Calculated properties

Compound	Space group	Case	Functional	Remark	Result
HfCl$_{4}$ on the clean TiO$_{2}$-terminated tetragonal SrTiO$_{3}$(001) surface	-	molecular adsorbate, areal density 0.83 nm⁻²	ωB97M-V//r2SCAN+rVV10	not checked against measurements; the real surface's reconstruction is left out	adsorption energy (negative if bound) -5.53 eV
wurtzite Al$_{0.75}$Sc$_{0.25}$N with silicon substituted on 6.25% of cation sites and a compensating cation-vacancy concentration of 2.08% of cation sites	-	(0001) thin film under -1% biaxial strain, one quasirandom Al$_{32}$Sc$_{12}$Si$_{3}$N$_{48}$ supercell	r2SCAN+rVV10	-	effective coordination number of Al 3.9; mean bond length of Al 1.889 Å; effective coordination number of Sc 4.0; mean bond length of Sc 2.066 Å; effective coordination number of Si 3.9; mean bond length of Si 1.767 Å
elementary step SiCl₂CH₂CHCH₂* + * → SiClCH₂CHCH₂* + Cl* on NiSi₂(111) with Si termination	-	-	r2SCAN+rVV10//rev-vdW-DF2	not checked against measurements	reaction energy (each species adsorbed separately) -0.16 eV
AlN	-	C at an interstitial site, charge -2, atom: C with 1 N at 1.54 Å and 4 Al at 1.80 to 2.01 Å, part of the defect	r2SCAN ΔSCF	such values missed their lab check	core-level C 1s binding-energy shift (relative to C on N's site at charge -1) -0.07 eV; initial-state part of the C 1s shift (relative to C on N's site at charge -1) -0.18 eV; final-state (screening) part of the C 1s shift (relative to C on N's site at charge -1) 0.11 eV
amorphous In-Ga-Zn-O (In:Ga:Zn = 1:1:4)	-	O atom (bonded to 2 In and 2 Zn; 3.34 Å from the defect) at an O vacancy (charge 0; the missing O was bonded to 2 In and 2 Zn; nearest metals In at 1.8 Å, In at 2.2 Å, Zn at 2.4 Å, Zn at 3.0 Å and Zn at 3.4 Å)	LAK on r2SCAN geometries	such values missed their lab check; a learned potential made the glass; it may ionize in a larger cell	quadrupole coupling C_Q of ¹⁷O -2.01 MHz
the first intermediate in the aqueous cleavage of the Si-N bond of SiF3-N(SiH3)2 (a cluster model of silicon nitride) by HO2⁻ (keeping its O-O bond)	-	3 further explicit waters, etchant at 1 mol/L, associative path; at this point: adduct	ωB97M-V/SMD//B3LYP-D4	-	Si-N Wiberg bond order (bond to the leaving group) 0.72; intrinsic atomic orbital charge on the central Si 1.94 e; intrinsic atomic orbital charge on the leaving N -1.33 e; Si-O Wiberg bond order (new bond) 0.63
Ru	P63/mmc	adsorbed atomic N on the (0001) surface, unreconstructed, with the B step (close-packed, with a triangular microfacet), on the vicinal (01-19) surface with terraces 10.5 Å wide on average, between A and B steps in turn, one N per 8.1 Å of step, with N at the step, bonded to 1 Ru of the terrace, 1 Ru of the step's edge and 2 Ru of the step's foot	DFT (PBEsol)	not checked against measurements; on a coarse k-mesh; may be a saddle	energy above its best site at the step 0.39 eV
CH$_{2}$C* → CHC* + H* on Rh(111)	-	-	optB88-vdW//rev-vdW-DF2	the same calculation in rev-vdW-DF2 missed its lab check	activation barrier from the adsorbed reactant 1.34 eV